crystal; system; functional; remark; result
unsupported (111) nanosheet of 5 cation layers taken from the cubic P-43m polymorph of ZrO2; 2 × (O → 2 F) per face per cell, cell area 45 Å²; r²SCAN+rVV10; "not checked against measurements; the film left that phase as it relaxed, and what it became depends on the search"; "effective coordination number in cation layer 1 from the surface, averaged over both faces 5.4; effective coordination number in cation layer 2 from the surface, averaged over both faces 6.2; effective coordination number in cation layer 3 from the surface, averaged over both faces 6.3"
a free-standing (001) film of 6 cation layers cut from monoclinic (P21/c) HfO2; with 2 NH3 taken up on each face per 26 Å² cell; r²SCAN+rVV10; not checked against measurements; "effective coordination number in cation layer 1 from the surface, averaged over both faces 6.6; effective coordination number in cation layer 2 from the surface, averaged over both faces 6.7; effective coordination number in cation layer 3 from the surface, averaged over both faces 6.8"
T-phase (P42/nmc) Hf0.5Zr0.5O2 (110) film with 5 layers of metal ions and vacuum on both sides; 3.6 x 3.6 x 5.2 Å reference cell for hkl, interleaved Hf and Zr planes, uncovered surfaces; r²SCAN+rVV10; "not checked against measurements; the film left that phase as it relaxed, and what it became depends on the search"; "CN_eff (cation layer 1 from the higher-E_vac side) 4.8; CN_eff (cation layer 2 from the higher-E_vac side) 6.2; CN_eff (cation layer 3 from the higher-E_vac side) 6.4; CN_eff (cation layer 4 from the higher-E_vac side) 6.2; CN_eff (cation layer 5 from the higher-E_vac side) 4.9"